Calculated properties

* Ga₃P₃H₂ in No. 160: PBE+D3(BJ) cell length a 3.860 Å, lattice parameter c 32.07 Å, density 3.660 g cm⁻³, average nearest-neighbour interatomic distance 1.887 Å, mean layer spacing 10.69 Å